r²SCAN gives CsHBr2 [R-3m] a mean atomic volume of 35 Å³/atom.
HSE06 predicts that orthorhombic MgB₂O₄ [Pbcn, #60] has a mean atomic volume of 10 Å³/atom.